DFT results

## Cs1 Ge7 P15 (R3m), temperature: 900, bands: hse06, carriers: electrons, doping: 19
perturbation theory (r2SCAN) results
electronic permittivity, as AMSET was given it: 11.2

## In1 O1 (I4/mmm)
r²SCAN results
lattice thermal conductivity along a at 300 K by the Boltzmann equation in r2SCAN: 25.16 W/(m K)
lattice thermal conductivity along b at 300 K by the Boltzmann equation in r2SCAN: 25.16 W/(m K)
lattice thermal conductivity along c at 300 K by the Boltzmann equation in r2SCAN: 20.37 W/(m K)
free path beyond which half of the heat is carried at 300 K by the Boltzmann equation in r2SCAN: 122.0 nm
mean lattice thermal conductivity with one isotope of each element at 300 K by the Boltzmann equation in r2SCAN: 23.59 W/(m K)
share of the heat-carrying phonons' scattering that is by four-phonon collisions at 300 K by the Boltzmann equation in r2SCAN: 6.1 %

## Ba6IrPtBi (P312)
r2SCAN+rVV10 results
formation energy: -0.51 eV per atom

## ordered Ga0.5Al0.5N (Pmc21), carriers: holes
PBEsol, with HSE06's band energies results
hole mobility from full matrix elements, along the best axis: 51 cm²/(V s)
weighted hole mobility, the mobility times the density-of-states mass to the power 3/2: 150 cm²/(V s)
momentum relaxation time of holes: 40 fs
size of the Seebeck coefficient with 10¹⁸ holes per cm³, by that model: 590 μV/K
acoustic phonons' share of the holes' resistance, to the nearest 5%: 40 %
holes' density-of-states mass on HSE06's bands: 2.42 mₑ

## Bi1 Ga1 Ge2 Te6 (R3)
r2SCAN+rVV10 results
bulk modulus: 27 GPa

## La1 Se2 Sr1 (P4/mmm)
r²SCAN results
density: 5.45 g/cm³
energy above competing phases: 39 meV/atom
cohesive energy: 4.97 eV/atom
states at Fermi level: 0.37 per eV per atom

## Gd2 Hf1 O5 (Cmcm)
r²SCAN results
formation energy: -3.73 eV per atom

## Rb2GaAlSn4 (P21), temperature: 900, bands: hse06, carriers: electrons, doping: 19
AMSET without the carriers' screening of phonons (r2SCAN's bands fitted to HSE06's, with spin-orbit coupling) results
share of polar phonons in the pure crystal's scattering of electrons at 900 K: 81 %
rate at which polar phonons scatter electrons in the pure crystal at 900 K: 22.4 per ps
Seebeck coefficient with 10¹⁹ electrons per cm³ at 900 K by AMSET: -370 μV/K

## In4Bi3 (Cmcm)
r2SCAN+rVV10 results
volume: 29.3 Å³ per atom

## Hf2 Hg1 O12 Sr3 Zr2 (P1)
r²SCAN results
net magnetic moment: 0.00 μB per atom

## O6 Si2 W1 (C2/c)
Boltzmann equation in r2SCAN+U results
remark: without scattering by spins
ratio of the best direction's lattice thermal conductivity to the worst's at 300 K by the Boltzmann equation in r2SCAN+U: 1.93
lattice thermal conductivity in its worst direction at 300 K by the Boltzmann equation in r2SCAN+U: 4.04 W/(m K)
mean lattice thermal conductivity at 300 K by the Boltzmann equation in r2SCAN+U: 5.66 W/(m K)
mean lattice thermal conductivity in r2SCAN+U at 300 K in grains of 50 nm: 3.8 W/(m K)

## K2NiP2 (Cmcm), temperature: 300
Boltzmann equation in r2SCAN results
mean lattice thermal conductivity in r2SCAN at 300 K: 1.61 W/(m K)
lattice thermal conductivity in its worst direction at 300 K by the Boltzmann equation in r2SCAN: 1.13 W/(m K)
ratio of the best direction's lattice thermal conductivity to the worst's at 300 K by the Boltzmann equation in r2SCAN: 2.00
mean width of the phonons, as a share of their frequency, at 300 K by the Boltzmann equation in r2SCAN: 2.74 %
share of the lattice thermal conductivity that is tunnelling between modes at 300 K by the Boltzmann equation in r2SCAN: 8.67 %

## Al3 Mn2 (I4/mmm)
r²SCAN results
formation energy: -0.26 eV per atom
observed: Al3 Mn2 (phase not stated): formation enthalpy = -15.3 kcal/mol (298 K)

## As2 Be3 Se2 Si1(001) slab (P-4m2)
r²SCAN results
surface energy: 0.88 J/m²

## Rb2CdSiTe4 (C2)
r²SCAN results
electronic permittivity by r2SCAN: 5.24

## Be2GeSiN4 (I-4), (110) surface
r²SCAN results
surface energy: 2.51 J/m²

## Be3 Cd1 Te4 (P-4m2), carriers: holes
full matrix elements in PBEsol, on HSE06's bands results
hole mobility from full matrix elements: 270 cm²/(V s)

## Bi1 Cs1 Mg1(100) slab (P213)
r²SCAN results
surface energy: 0.33 J/m²

## H6 Ir1 Y1 (P3221)
r²SCAN results
shear modulus: 38 GPa
Young's modulus: 95 GPa

## ordered Ge0.125Si0.875C (C2)
PBEsol, with the gap widened to HSE06's results
electronic permittivity with the gap widened to HSE06's: 6.5
static permittivity with the gap widened to HSE06's: 9.8

## Cu1 Na2 O6 Os1 (I4/m)
r2SCAN+U results
calculated least direct gap: 1.28 eV

## SrCN2 (Pnnm)
r2SCANh results
calculated band gap: 4.48 eV

## Au2 Cd1 S4 Sn1 (Pmma), temperature: 300
HSE06 results
lattice thermal conductivity along c at 300 K by the Boltzmann equation in HSE06: 2.30 W/(m K)

## Nb6IrAl (Pm-3), (221) surface
r²SCAN results
work function: 3.94 eV